Simulation summary

ScNi2B4 (Immm)
functional: DFT-r2SCAN
mean atoms-in-molecules (AIM) charge on Sc: 1.56 e
mean atoms-in-molecules (AIM) charge on Ni: 0.20 e
mean atoms-in-molecules (AIM) charge on B: -0.49 e

FeNiPt2 (I4/mmm, #139)
functional: DFT-r2SCAN
mean atoms-in-molecules (AIM) charge on Fe: 0.91 e
mean atoms-in-molecules (AIM) charge on Ni: 0.32 e
mean atoms-in-molecules (AIM) charge on Pt: -0.62 e

Cs2RbK2ReO6 (C2/m, #12)
functional: DFT-r2SCAN
mean atoms-in-molecules (AIM) charge on Cs: 0.83 e
mean atoms-in-molecules (AIM) charge on Rb: 0.84 e
mean atoms-in-molecules (AIM) charge on K: 0.84 e
mean atoms-in-molecules (AIM) charge on Re: 3.07 e
mean atoms-in-molecules (AIM) charge on O: -1.21 e

Ta2Ru5B2As (P4/mbm, #127)
functional: DFT-r2SCAN
mean atoms-in-molecules (AIM) charge on Ta: 1.43 e
mean atoms-in-molecules (AIM) charge on Ru: -0.43 e
mean atoms-in-molecules (AIM) charge on B: -0.29 e
mean atoms-in-molecules (AIM) charge on As: -0.10 e

C18H14CuN8 (P-1)
functional: r²SCAN+rVV10
mean atoms-in-molecules (AIM) charge on Cu: 1.25 e
mean atoms-in-molecules (AIM) charge on C: 0.49 e
mean atoms-in-molecules (AIM) charge on N: -1.40 e
mean atoms-in-molecules (AIM) charge on H: 0.08 e

TiCoIr6 (P4/mmm)
functional: DFT-r2SCAN
mean atoms-in-molecules (AIM) charge on Ti: 1.63 e
mean atoms-in-molecules (AIM) charge on Co: 0.66 e
mean atoms-in-molecules (AIM) charge on Ir: -0.38 e

K2Li3F5 (Amm2, #38)
functional: DFT-r2SCAN
mean atoms-in-molecules (AIM) charge on K: 0.87 e
mean atoms-in-molecules (AIM) charge on Li: 0.91 e
mean atoms-in-molecules (AIM) charge on F: -0.90 e

Na2CeAg2S4 (C2/m)
functional: DFT-r2SCAN
mean atoms-in-molecules (AIM) charge on Na: 0.87 e
mean atoms-in-molecules (AIM) charge on Ag: 0.31 e
mean atoms-in-molecules (AIM) charge on Ce: 1.92 e
mean atoms-in-molecules (AIM) charge on S: -1.07 e

Tl2Cu2TiS4 (P4_2/mcm, #132)
functional: DFT-r2SCAN
mean atoms-in-molecules (AIM) charge on Tl: 0.65 e
mean atoms-in-molecules (AIM) charge on Cu: 0.48 e
mean atoms-in-molecules (AIM) charge on Ti: 1.69 e
mean atoms-in-molecules (AIM) charge on S: -0.99 e

Sr2MnHfO6 (P4/mmm, #123)
functional: r²SCAN+U
mean atoms-in-molecules (AIM) charge on Sr: 1.64 e
mean atoms-in-molecules (AIM) charge on Mn: 2.01 e
mean atoms-in-molecules (AIM) charge on Hf: 2.68 e
mean atoms-in-molecules (AIM) charge on O: -1.33 e

NaNpCl5 (C2/c)
functional: r²SCAN+U
mean atoms-in-molecules (AIM) charge on Na: 0.90 e
mean atoms-in-molecules (AIM) charge on Np: 2.37 e
mean atoms-in-molecules (AIM) charge on Cl: -0.65 e

CaGa4O7 (Pmn21)
functional: DFT-r2SCAN
mean atoms-in-molecules (AIM) charge on Ca: 1.68 e
mean atoms-in-molecules (AIM) charge on Ga: 1.92 e
mean atoms-in-molecules (AIM) charge on O: -1.34 e

MgTiPd2Bi2 (I-42d, #122)
functional: DFT-r2SCAN
mean atoms-in-molecules (AIM) charge on Mg: 1.60 e
mean atoms-in-molecules (AIM) charge on Ti: 1.44 e
mean atoms-in-molecules (AIM) charge on Pd: -1.21 e
mean atoms-in-molecules (AIM) charge on Bi: -0.31 e

anti-ThCr2Si2-type Gd2BiO2
functional: DFT-r2SCAN
mean atoms-in-molecules (AIM) charge on Gd: 1.98 e
mean atoms-in-molecules (AIM) charge on Bi: -1.21 e
mean atoms-in-molecules (AIM) charge on O: -1.37 e

Ba3Pt7B2 (R-3m, #166)
functional: DFT-r2SCAN
mean atoms-in-molecules (AIM) charge on Ba: 1.26 e
mean atoms-in-molecules (AIM) charge on Pt: -0.62 e
mean atoms-in-molecules (AIM) charge on B: 0.30 e

RbLiPtCl6 (P312, #149)
functional: r²SCAN+rVV10
mean atoms-in-molecules (AIM) charge on Rb: 0.89 e
mean atoms-in-molecules (AIM) charge on Li: 0.91 e
mean atoms-in-molecules (AIM) charge on Pt: 1.10 e
mean atoms-in-molecules (AIM) charge on Cl: -0.48 e